Calculated properties

Crystal & Space group & System & Method & E_vac − E_F [eV] \\
\hline
Nb6RuZn & Pm-3 & (111) surface & r2SCAN & 3.76 \\
ScHf3N4 & C2/m & (201) surface & r2SCAN & 2.86 \\
Ni5B2(11-3) & No. 15 & non-spin-polarized & PBEsol & 5.11 \\
Ti4InN2(130) & No. 63 & - & r2SCAN & 3.83 \\